LDA run on TiO2 in the rutile structure with Al on 2 of the Ti sites and 1 O site left vacant in 8 formula units, coherent (110) epitaxy on MoO2, most stable of the configurations tested, P1, ideal rutile setting with a ≤ b, single-domain state at 0 K, strain held fixed (remark: the same calculation in r2SCAN+rVV10 missed its lab check; the cell is polar, so this may be a frozen ferroelectric's response; undoped rutile TiO2 comes out much too soft) finished: mean static relative permittivity = 49.1, through-thickness static relative permittivity = 58.3, static dielectric constant along a = 42.7, static εr along b = 44.7, static dielectric tensor component εcc = 59.8
HSE06 run on polar orthorhombic (Pca21) HfO2 with Ce on 3.12% of the cation sites, stress-free, one quasi-random Hf31CeO64 cell finished: εr^S (static, mean) = 21.4, static dielectric constant along the long a axis at fixed strain = 18.8, εb at fixed strain (static) = 23.1, polar-axis (c) static dielectric constant, strain-clamped = 22.2
r²SCAN+rVV10 with PBEsol's Born charges and ε∞ run on perovskite SrTiO3 with 1 Ba for Sr in 4 formula units, (110) film clamped to the lattice of SrRuO3, space group Pm, pseudocubic axes a ≤ b, single domain at 0 K and fixed strain (remark: this method missed its lab check; functionals disagree over twofold along one direction; functionals give different space groups; for one orientation of the dopants; the cell is polar, so this may be a frozen ferroelectric's response; omits the quantum motion that keeps real SrTiO3 non-polar) finished: mean static relative permittivity = 305, through-thickness static relative permittivity = 125, static dielectric constant along a = 152, static εr along b = 152, static dielectric tensor component εcc = 610
LDA run on P42/nmc tetragonal Hf0.5Zr0.5O2 containing 12.5% gallium and 12.5% tantalum on the metal sites, zero pressure, one Hf12Zr12Ga4Ta4O64 SQS (remark: the same calculation in r2SCAN+rVV10 missed its lab check; the tetragonal cell is distorted, and is tetragonal only on average; the cell is held, and may deform if free; linear only in small fields) finished: εr^S (static, mean) = 40.5, smallest principal component of the clamped static dielectric tensor = 18.6, intermediate principal clamped static permittivity ε^S = 40.3, highest principal static relative permittivity at constant strain = 62.7
r²SCAN+rVV10 run on P21/c Hf0.5Zr0.5O2 co-doped with 3.12% La and 3.12% Sc on the cation sublattice, charge-compensated by vacancies on 1.56% of O sites, zero pressure, one Hf15Zr15LaScO63 SQS finished: εr^S (static, mean) = 18.9, smallest principal component of the clamped static dielectric tensor = 15.8, intermediate principal clamped static permittivity ε^S = 19.9, highest principal static relative permittivity at constant strain = 20.9
PBEsol run on Zn-doped, O-deficient anatase TiO2 (1 Zn_Ti + 1 V_O in 12 f.u.), single-domain Cm phase, lowest-energy configuration sampled, clamped at its stress-free lattice, 0 K, parent anatase axes ordered a ≤ b (remark: the same calculation in r2SCAN+rVV10 missed its lab check) finished: mean static relative permittivity = 40.7, static dielectric constant along a = 45.4, static εr along b = 50.9, static dielectric tensor component εcc = 25.7
LDA run on La,Ta-codoped polar orthorhombic Hf0.5Zr0.5O2 (Pca2₁) with 12.5% La and 12.5% Ta on the cation sites, zero pressure, one Hf12Zr12La4Ta4O64 SQS finished: εr^S (static, mean) = 30.5, static dielectric constant along the long a axis at fixed strain = 23.0, εb at fixed strain (static) = 30.2, polar-axis (c) static dielectric constant, strain-clamped = 38.4
LDA run on vacancy-compensated Ba-doped HfO2 (monoclinic, P21/c) with 3.12% Ba on cation sites and 1.56% vacancies on O sites, Hf31BaO63 SQS supercell, one configuration, matched to the polar phase's (001) plane at +2% biaxial strain, own lowest-energy orientation (remark: not checked against measurements) finished: εr^S (static, mean) = 17.6, static permittivity normal to the film at fixed strain, with its long axis in the film's plane and its twofold axis in the film's plane = 19.8, ⟨ε∞⟩ = 4.95, smallest principal component of the clamped static dielectric tensor = 14.8, intermediate principal clamped static permittivity ε^S = 18.0, highest principal static relative permittivity at constant strain = 19.9
r²SCAN+rVV10 run on tetragonal polymorph of Hf0.5Zr0.5O2 (P42/nmc) with germanium replacing 6.25% of the host cations, Hf15Zr15Ge2O64 SQS supercell, one configuration, matched to the polar phase's (001) plane at 0% biaxial strain, own lowest-energy orientation (remark: this method missed its lab check; the tetragonal cell is distorted, and is tetragonal only on average; functionals disagree widely) finished: εr^S (static, mean) = 42.6, static ε^S33 in the film frame, with the fourfold axis in the film plane = 46.3, smallest principal component of the clamped static dielectric tensor = 18.4, intermediate principal clamped static permittivity ε^S = 37.4, highest principal static relative permittivity at constant strain = 71.9
LDA run on polar Pca2₁ HfO2 containing Mg on 3.12% of cation sites together with compensating O-site vacancies on 1.56% of O sites, (001) thin film under +2% biaxial strain, one quasirandom Hf31MgO63 supercell (remark: not checked against measurements) finished: εr^S (static, mean) = 22.8, static relative permittivity εr along the film normal at constant strain = 22.7, ⟨ε∞⟩ = 5.07, static dielectric constant along the long a axis at fixed strain = 20.1, εb at fixed strain (static) = 25.7, polar-axis (c) static dielectric constant, strain-clamped = 22.7
r2SCAN run on polar Pca2₁ Hf0.5Zr0.5O2 containing Lu on 6.25% of cation sites together with compensating O-site vacancies on 1.56% of O sites, (111) thin film under +2% biaxial strain, one quasirandom Hf15Zr15Lu2O63 supercell (remark: not checked against measurements) finished: εr^S (static, mean) = 26.8, static relative permittivity εr along the film normal at constant strain = 25.0, ⟨ε∞⟩ = 4.79, static dielectric constant along the long a axis at fixed strain = 21.5, εb at fixed strain (static) = 28.3, polar-axis (c) static dielectric constant, strain-clamped = 30.7
r²SCAN+rVV10 run on tetragonal P42/nmc Hf0.5Zr0.5O2 with Mg substituting 6.25% of the cation sites and charge-compensating vacancies on 3.12% of the O sites, zero pressure, one Hf15Zr15Mg2O62 SQS (remark: this method missed its lab check; the tetragonal cell is distorted, and is tetragonal only on average) finished: εr^S (static, mean) = 39.3, smallest principal component of the clamped static dielectric tensor = 20.3, intermediate principal clamped static permittivity ε^S = 36.5, highest principal static relative permittivity at constant strain = 61.2
PBEsol run on TiO2 in its rutile form, (100) film strained 25% of the way to the lattice of RuO2, space group Pnn2, the ideal rutile cell's axes, single domain at 0 K and fixed strain (remark: the same calculation in r2SCAN+rVV10 missed its lab check; functionals disagree on whether it's polar; the cell is polar, so this may be a frozen ferroelectric's response; undoped rutile TiO2 comes out much too soft) finished: mean static relative permittivity = 354, through-thickness static relative permittivity = 317, static dielectric constant along a = 317, static εr along b = 287, static dielectric tensor component εcc = 457
PBEsol run on HfO2:Al (monoclinic P21/c, Al = 6.25% of cations, compensating V_O = 1.56% of O sites, adjacent cation planes ⊥ polar-phase b filled sequentially with Al), Hf30Al2O63 supercell, cell shape and volume relaxed to zero stress finished: εr^S (static, mean) = 18.4, smallest principal component of the clamped static dielectric tensor = 16.3, intermediate principal clamped static permittivity ε^S = 18.9, highest principal static relative permittivity at constant strain = 20.1
PBEsol run on tetragonal P42/nmc ZrO2 with La substituting 12.5% of the cation sites and charge-compensating vacancies on 3.12% of the O sites, Zr28La4O62 SQS supercell, one configuration, matched to the polar phase's (001) plane at +2% biaxial strain, own lowest-energy orientation (remark: the same calculation in r2SCAN+rVV10 missed its lab check; the tetragonal cell is distorted, and is tetragonal only on average) finished: εr^S (static, mean) = 33.4, static ε^S33 in the film frame, with the fourfold axis in the film plane = 38.3, smallest principal component of the clamped static dielectric tensor = 25.1, intermediate principal clamped static permittivity ε^S = 33.9, highest principal static relative permittivity at constant strain = 41.2
LDA run on silicon-alloyed rutile TiO2 containing 1 Si in place of Ti per 8 formula units, (110) film clamped to the lattice of SnO2, space group P1, the ideal rutile cell's axes a ≤ b, single domain at 0 K and fixed strain (remark: the same calculation in r2SCAN+rVV10 missed its lab check; for one orientation of the dopants; the cell is polar, so this may be a frozen ferroelectric's response; undoped rutile TiO2 comes out much too soft) finished: mean static relative permittivity = 41.5, through-thickness static relative permittivity = 34.8, static dielectric constant along a = 40.4, static εr along b = 38.5, static dielectric tensor component εcc = 45.6